Simulation summary

crystal & symmetry & method & result \\
\hline
Sn$_{2}$AuNiBa & P4/nmm & r2SCAN meta-GGA & reflectivity (450 nm) 37 %; reflectivity (550 nm) 52 %; reflectivity (633 nm) 61 %; reflectivity (650 nm) 61 % \\
PdPt3Zn & P21/m & r2SCAN meta-GGA & density of states at the Fermi energy including spin-orbit interaction 1.01 per eV per atom \\
RhNi$_{3}$Mg$_{2}$ & R-3m & r2SCAN meta-GGA & unscreened intraband plasma energy 4.41 eV; smallest principal Drude plasma energy ħω_p 4.18 eV; lowest volume plasmon energy E$_{p}$ 11.04 eV; plasmonic quality factor −ε$_{1}$/ε$_{2}$ at 633 nm 0.44; solar absorptance of an opaque sample 32 %; T$_{lum}$ (film thickness 10 nm) 25 % \\
VCuZnAl & P4mm & r2SCAN meta-GGA & unscreened intraband plasma energy 3.91 eV; smallest principal Drude plasma energy ħω_p 3.33 eV; lowest volume plasmon energy E$_{p}$ 16.42 eV; solar absorptance of an opaque sample 41 %; T$_{lum}$ (film thickness 10 nm) 17 %; hyperbolic spectral bandwidth Δ(ħω) 0.00 eV \\
NpCaTl$_{2}$S$_{4}$ & P2/m & r²SCAN+rVV10 & E above hull 16 meV per atom; cohesive energy 4.51 eV atom⁻¹; mass per unit volume 6.44 g/cm3; heat of formation with spin-orbit effects included -1.450 eV atom⁻¹ \\
RhTe$_{6}$I$_{3}$ & R-3c & r²SCAN+rVV10 & E$_{form}$ -0.24 eV atom⁻¹ \\
Mn$_{3}$ZnF$_{8}$ & C222 & r²SCAN+U & electron effective mass for density of states calculations 0.36 mₑ; effective density of states in the conduction band at 300 K 5.4e+18 cm⁻³; energy separation to the next conduction band of the same spin 2.17 eV; energy separation to the opposite-spin conduction band minimum 0.22 eV; valence-band hole effective mass 38 mₑ; hole DOS mass m$_{dh}$ 20 mₑ \\
Pb$_{3}$Te$_{2}$At$_{2}$ & C2/m & r²SCAN+rVV10 shifted to the HSE06 gap & computed offset of the absorption onset above the band gap 0.23 eV; direct absorption onset at α = 10 μm⁻¹ 2.09 eV; optical absorption coefficient for vertical transitions at a wavelength of 589 nm 11 per μm; theoretical maximum power conversion efficiency of a 0.5 μm thick solar cell from direct absorption 24.7 % \\